DFT results

Task: estimate the HSE06 result for rock-salt barium sulfide(110) in Fm-3m, cubic (20.2 Å film).
Answer: ionization potential 4.41 eV
When BaS (cubic, Fm-3m) is measured, the ionisation energy is 4.9 eV (298 K, photoelectric threshold).

Q: What does GGA-PBEsol give for a 2D form of SnGeSeTe in Pmc2₁, orthorhombic (1 layer)?
A: The theoretical smallest direct gap is 0.939 eV.